{"compound": "NiCr2S4", "space_group": "C2/m", "system": "(100) surface, ending in half a plane of Ni over S, from the bulk band edges", "method": "DFT-r2SCAN", "electron affinity [eV]": 5.33}
{"compound": "C10H18Cu2N4O10", "space_group": "P-1", "system": "(0 1 0)-oriented surface, top layer a half-occupied layer of H, then a half-occupied layer of H and O, from the bulk band edges", "method": "DFT-HSE06", "electron affinity [eV]": 2.66}
{"compound": "Tl2SnAs2S6", "space_group": "P-3", "system": "(0001)-oriented surface, top layer Tl, then 3 S, from the bulk band edges", "method": "r2SCAN+rVV10", "electron affinity [eV]": 3.95}
{"compound": "Ag2SnTe2S", "space_group": "Cmc2_1", "system": "(1 0 0)-oriented surface, top layer Te, then Ag, from the bulk band edges", "method": "r2SCAN+rVV10", "electron affinity [eV]": 4.89}
{"compound": "Ba3Al2S6", "space_group": "C2/c", "system": "(0 1 0)-oriented surface, top layer Ba, then 2 S, from the bulk band edges", "method": "DFT-HSE06", "electron affinity [eV]": 0.34}
{"compound": "NiCoCr4S8", "space_group": "F-43m", "system": "(1 0 0)-oriented surface, top layer Ni, then Cr2S4, from the bulk band edges", "method": "DFT-HSE06", "electron affinity [eV]": 4.92}
{"compound": "Cs3PuO4(OH)2·3H2O", "space_group": "C2/c", "system": "(1 1 1)-oriented surface, top layer H (out of OH), then O (out of OH), H (out of OH), CsH, H, O (out of OH) and H, from the bulk band edges", "method": "DFT-r2SCAN", "electron affinity [eV]": 2.36}
{"compound": "AgBSe2", "space_group": "I-42d", "system": "(1 0 1)-oriented surface, top layer Se, then B, from the bulk band edges", "method": "DFT-r2SCAN", "electron affinity [eV]": 3.48}
{"compound": "Gd2MoO6", "space_group": "C2/c", "system": "(010) surface, ending in 2 O over 2 O, 2 O and 3 Gd, from the bulk band edges", "method": "DFT-HSE06", "electron affinity [eV]": 4.23}
{"compound": "CaGa2As2", "space_group": "R-3m", "system": "(10-11)-oriented surface, top layer a half-occupied layer of Ca, then As, from the bulk band edges", "method": "DFT-HSE06", "electron affinity [eV]": 2.28}
{"compound": "BaZn(BO3)F", "space_group": "P-6", "system": "(11-20) surface, ending in O over BaZnBF, from the bulk band edges", "method": "DFT-HSE06", "electron affinity [eV]": 2.05}
{"compound": "Ag2Mg2SeO6", "space_group": "C2/m", "system": "(001) surface, ending in half a plane of Ag over 3 O, from the bulk band edges", "method": "DFT-r2SCAN", "electron affinity [eV]": 2.07}